Computed values

IrGeAs (Pmn2₁) was studied in r2SCAN meta-GGA, where its pressure coefficient dν/dP of the highest optical mode at Γ equals 2.48 cm⁻¹ per GPa, its mode Grüneisen parameter of the highest-frequency zone-center phonon equals 1.35, its pressure coefficient of the highest-frequency Raman mode equals 2.48 cm⁻¹ per GPa, its lowest mode Grüneisen parameter among Γ-point phonons above 50 cm⁻¹ equals 0.28, its bulk modulus B under hydrostatic conditions equals 165 GPa and its maximum zone-center phonon frequency without the nonanalytic correction equals 301 cm⁻¹.
Within r2SCAN meta-GGA, SrPtGe (Pnma) is found to have a pressure coefficient dν/dP of the highest optical mode at Γ of 4.20 cm⁻¹ per GPa, a mode Grüneisen parameter of the highest-frequency zone-center phonon of 1.86, a pressure coefficient of the highest-frequency Raman mode of 4.20 cm⁻¹ per GPa, a lowest mode Grüneisen parameter among Γ-point phonons above 50 cm⁻¹ of 1.37, a bulk modulus B under hydrostatic conditions of 84 GPa and a maximum zone-center phonon frequency without the nonanalytic correction of 190 cm⁻¹.
AgAl₅S₈ (P4̄) was studied in r2SCAN meta-GGA, where its pressure coefficient dν/dP of the highest optical mode at Γ equals 5.28 cm⁻¹ per GPa, its mode Grüneisen parameter of the highest-frequency zone-center phonon equals 0.49, its pressure coefficient of the highest-frequency Raman mode equals 5.28 cm⁻¹ per GPa, its lowest mode Grüneisen parameter among Γ-point phonons above 50 cm⁻¹ equals -0.31, its bulk modulus B under hydrostatic conditions equals 50 GPa and its maximum zone-center phonon frequency without the nonanalytic correction equals 530 cm⁻¹.